Crystal; Symmetry; System; experiment; Method; Remark; Result
CuPt-ordered InAlP2; R3m; -1% biaxial strain in the (0001) plane; Al0.5In0.5P (alloy, F-43m): smallest direct gap 2.61 eV (film, 6e+17 carriers per cm³, p-type cladding layer in laser structure, photoreflectance); DSH; -; theoretical smallest direct gap 2.466 eV
La3Ni2Au; P4/mmm; -; -; MACE-MPA-0 (machine-learned potential); without LO-TO splitting; highest zone-center phonon frequency 93 cm⁻¹
ordered W0.5Mo0.5Se1.25Te0.75; P3m1; -; -; rVV10; -; theoretical band gap 0.30 eV
Al3Ni2; Immm; -; -; BEEF-vdW; -; density of states within about 0.2 eV of the Fermi level 0.438 states/eV per atom
TaVSi2Sb2; P4mm; -; -; BEEF-vdW; -; volume 17.5 Å³ per atom
Ca4SSe2Te; P-4m2; -; -; r2SCAN meta-GGA; -; mean electron effective mass 0.33 electron masses
AuPd2In3; P4/mmm; -; -; r2SCAN meta-GGA; -; theoretical band gap 0.00 eV
HgIn4Sb4S; R3m; uniaxial [1-100] strain of +2%, laterally clamped; -; CHGNet 0.3.0 (machine-learned potential); without LO-TO splitting; highest zone-center phonon frequency 209 cm⁻¹
wurtzite BeTe; -; (0001) plane strained biaxially by +1.2%; -; SCAN+rVV10; -; "energy relative to the unstrained cell 2.968 meV/atom; mean in-plane stress, positive in tension 1.722 GPa"
K2CdO2; I4/mmm; -; -; DFT (PBEsol); -; theoretical smallest direct gap 1.794 eV
HfFeGa5; P4/mmm; -3.6% strain applied along the [100] axis; -; MS-B86bl; -; "density of states within about 0.2 eV of the Fermi level 0.327 states/eV per atom; energy relative to the unstrained cell 9.343 meV/atom; uniaxial stress, positive in tension -6.911 GPa"
CaAg4P2; Cmmm; -; -; rev-vdW-DF2; -; density of states within about 0.2 eV of the Fermi level 0.260 states/eV per atom
BeZn2CdTe4; P-42m; -; -; MACE-MPA-0 (machine-learned potential); -; volume 29.5 Å³ per atom
Al2BAs2Sb; Imm2; -; -; r2SCAN meta-GGA; without LO-TO splitting; highest zone-center phonon frequency 575 cm⁻¹
AsSCl; P3m1; -; -; rev-vdW-DF2; -; "lowest optical phonon at the zone centre (negative if imaginary) 105.5 cm⁻¹; mean lattice thermal conductivity at 300 K 2.753 W/(m K); lattice thermal conductivity across the c axis at 300 K 3.509 W/(m K); mean lattice thermal conductivity at 300 K with a single isotope of each element 2.764 W/(m K)"
V2Pt3Zn; P4/mmm; -; -; r2SCAN meta-GGA; -; "lattice constant a 2.728 Å; lattice constant c 11.34 Å; density 14.81 g/cm³; mean distance to the nearest neighbour 2.683 Å"